Task: estimate the SevenNet-l3i5 (machine-learned potential) result for Ni3TlTe3 (P63/m).
Answer: lowest ω_opt(Γ) (< 0 if imaginary) 14.31 cm-1

Task: estimate the PET-OMat-S (machine-learned potential) result for SnPbSSe (P4/mmm) (+2% [110] uniaxial strain).
Answer: lowest ω_opt(Γ) (< 0 if imaginary) -114.3 cm-1

Q: What does r²SCAN give for SrSi2-type barium silicide?
A: The lowest ω_opt(Γ) (< 0 if imaginary) is 58.71 cm-1.

Task: estimate the PET-OMat-S (machine-learned potential) result for MoSc3N (Pm-3m).
Answer: lowest ω_opt(Γ) (< 0 if imaginary) 125.8 cm-1

Task: estimate the GGA-PBEsol result for Ga2InSb3 (C222).
Answer: lowest ω_opt(Γ) (< 0 if imaginary) 41.65 cm-1

Q: What does PET-OMAD-S (machine-learned potential) give for VInPb2O6 (P4/mmm)?
A: The lowest ω_opt(Γ) (< 0 if imaginary) is -406.6 cm-1.

Q: What does GGA-PBE give for ordered In0.5Ga0.5As (P3m1)?
A: The lowest ω_opt(Γ) (< 0 if imaginary) is 36.94 cm-1.

Task: estimate the GGA-PBEsol result for KZrPBr2 (P-6m2).
Answer: lowest ω_opt(Γ) (< 0 if imaginary) 59.21 cm-1

Q: What does PET-OMat-S (machine-learned potential) give for strontium magnesium molybdenum oxide (I4/m) (+1.2% [100] uniaxial strain)?
A: The lowest ω_opt(Γ) (< 0 if imaginary) is -30.43 cm-1.

Q: What does r²SCAN give for quartz (silicon(IV) oxide) (P3221)?
A: The lowest ω_opt(Γ) (< 0 if imaginary) is 129.6 cm-1, the average ε_∞ is 2.380, the directionally averaged long-wavelength refractive index is 1.543 and the n_e − n_o is 0.009.
As measured, it has an electronic permittivity of 2.4 (α-quartz), a refractive index of 1.555 (quartz, average index) and a size of the birefringence of 0.009 (quartz, approximate value).

Q: What does PET-MAD-S 1.6 (machine-learned potential) give for Zn3ScB (Pm-3m)?
A: The lowest ω_opt(Γ) (< 0 if imaginary) is -172.0 cm-1.

Q: What does PET-OMat-S (machine-learned potential) give for ordered GaSe0.25S0.75 (Pm)?
A: The lowest ω_opt(Γ) (< 0 if imaginary) is 58.24 cm-1.

Task: estimate the GGA-PBEsol result for cadmium(II) telluride (+3.6% [001] uniaxial strain).
Answer: lowest ω_opt(Γ) (< 0 if imaginary) 138.9 cm-1

Task: estimate the PET-MAD-S 1.6 (machine-learned potential) result for GaIn4Sb2As3 (R3m).
Answer: lowest ω_opt(Γ) (< 0 if imaginary) 28.40 cm-1

Q: What does BLYP give for zirconium(IV) silicate (Cmmm)?
A: The lowest ω_opt(Γ) (< 0 if imaginary) is 147.1 cm-1.

Q: What does PET-MAD-S 1.6 (machine-learned potential) give for a 2D form of tungsten(IV) selenide?
A: The lowest ω_opt(Γ) (< 0 if imaginary) is 162.2 cm-1.